When Sn4MgO5 (No. 186) is calculated with DFT-PBEsol, the hole effective mass (harmonic mean over directions) is 1.643 m_e.
We ran DFT-PBEsol on an ultrathin sheet of InSbSe2Te and found that its hole effective mass (harmonic mean over directions) is 0.334 m_e.
We ran DFT (LDA) on GeSi7 (No. 25) and found that its hole effective mass (harmonic mean over directions) is 0.212 m_e.
When NaReO4 (I41/amd) is calculated with DFT (LDA), the hole effective mass (harmonic mean over directions) is 2.781 m_e.
We ran BLYP+D3(BJ) on GaAl2InO6 (No. 146) (+3% equibiaxial strain in (0001), other strain components zero) (remark: doubtful) and found that its hole effective mass (harmonic mean over directions) is 1.982 m_e.
When Cd4HgS5 (Imm2) (+3% biaxial strain in the (001) plane, other dimensions held) is calculated with DFT-PBEsol, the hole effective mass (harmonic mean over directions) is 0.183 m_e, the strain energy is 16.77 meV atom⁻¹ and the direction-averaged in-plane stress σip (positive for tension) is 3.385 GPa.
When ZnSrF4 (No. 36) is calculated with AM05 (remark: doubtful), the hole effective mass (harmonic mean over directions) is 2.442 m_e.
We ran DFT (LDA) on Ti2SrBaO6 (No. 123) (remark: doubtful) and found that its hole effective mass (harmonic mean over directions) is 1.111 m_e.
When ScGaMgO4 (R3m) (+4.5% biaxial strain in the (10-10) plane) is calculated with DFT-PBE (remark: doubtful), the hole effective mass (harmonic mean over directions) is 1.298 m_e.
We ran DFT-PBEsol on 27R-SiC and found that its hole effective mass (harmonic mean over directions) is 0.622 m_e. When SiC (phase not stated) is measured, the hole mass is 1 m_e (mean value).
We ran rVV10 on Ge3Si7 (No. 160) and found that its hole effective mass (harmonic mean over directions) is 0.150 m_e.
We ran DFT-r2SCAN on GaInO3 (R32) (remark: doubtful) and found that its hole effective mass (harmonic mean over directions) is 2.528 m_e.
We ran DFT-PBE on HfPbO2S (No. 123) (under 6 GPa) (remark: doubtful) and found that its hole effective mass (harmonic mean over directions) is 0.287 m_e.
When LaCaNaCl6 (No. 149) is calculated with DFT-PBE, the hole effective mass (harmonic mean over directions) is 1.701 m_e, the isotropic shear modulus μ (Hill approximation) is 10.66 GPa, the aggregate Young's modulus Y (VRH) is 27.91 GPa, the C11 is 37.13 GPa and the C12 is 18.78 GPa.
We ran DFT-PBEsol on V2LaLiO7 (No. 119) (in the LiLaNb2O7 lattice) (remark: doubtful: the gap is so narrow that the bands may be inverted) and found that its hole effective mass (harmonic mean over directions) is 1.786 m_e.
We ran rVV10 on MoWO6 (No. 11) (biaxial ε∥ = -2%, (001) plane) and found that its hole effective mass (harmonic mean over directions) is 1.724 m_e and its direction-averaged in-plane stress σip (positive for tension) is -6.034 GPa.
We ran BLYP on GeSiC2 (No. 160) and found that its hole effective mass (harmonic mean over directions) is 0.418 m_e.
When K2AgFeF6 (Fm-3m) is calculated with PBE+U (remark: not the ground state; doubtful), the hole effective mass (harmonic mean over directions) is 1.701 m_e.
When matlockite-type BaFBr (P4/nmm) is calculated with DFT (LDA), the hole effective mass (harmonic mean over directions) is 1.056 m_e.
We ran rev-vdW-DF2 on ScGeBi3Te7 (P3m1) and found that its hole effective mass (harmonic mean over directions) is 0.175 m_e.
We ran optB88-vdW on MoWS4 (No. 51) (under 3 GPa) and found that its hole effective mass (harmonic mean over directions) is 0.595 m_e.
We ran AM05 on cubic MnRbF3 (biaxial ε∥ = -1%, (001) plane) and found that its hole effective mass (harmonic mean over directions) is 2.986 m_e, its largest atomic spin magnetic moment is 4.490 μB, its strain energy is 1.388 meV atom⁻¹ and its direction-averaged in-plane stress σip (positive for tension) is -1.456 GPa.
When cubic BaTiO3 (Pm-3m) is calculated with DFT-PBE (remark: doubtful), the hole effective mass (harmonic mean over directions) is 1.140 m_e.
When BeS2 (No. 66) (biaxial ε∥ = +3%, (001) plane) is calculated with PBE+D3, the hole effective mass (harmonic mean over directions) is 0.278 m_e.
When Ir2LiNaO4 (No. 10) is calculated with PBEsol+U (remark: doubtful), the hole effective mass (harmonic mean over directions) is 2.061 m_e.
We ran DFT (LDA) on Ti2PbSrO6 (No. 123) (biaxial ε∥ = -1%, (001) plane) (remark: doubtful) and found that its hole effective mass (harmonic mean over directions) is 1.396 m_e.
We ran mBJ on Ga3ScO6 (No. 8) (biaxial ε∥ = +2%, (001) plane) (remark: doubtful) and found that its hole effective mass (harmonic mean over directions) is 1.574 m_e.
When Si2CN4 (No. 41) (biaxial ε∥ = +2%, (001) plane) is calculated with DFT-PBE (remark: doubtful), the hole effective mass (harmonic mean over directions) is 1.797 m_e.
We ran optB88-vdW on Ti3Pb2CaO9 (No. 99) and found that its hole effective mass (harmonic mean over directions) is 0.697 m_e.
We ran DFT-r2SCAN on CuNa2F4 (No. 14) (remark: doubtful) and found that its hole effective mass (harmonic mean over directions) is 7.474 m_e.
We ran DFT-PBEsol on Zn2MgSe3 (No. 156) and found that its hole effective mass (harmonic mean over directions) is 0.325 m_e, its isotropic shear modulus μ (Hill approximation) is 22.12 GPa, its aggregate Young's modulus Y (VRH) is 58.90 GPa, its C11 is 90.87 GPa and its C12 is 45.06 GPa.
When Hf3SnO8 (Amm2) is calculated with DFT-r2SCAN (remark: doubtful), the hole effective mass (harmonic mean over directions) is 1.531 m_e.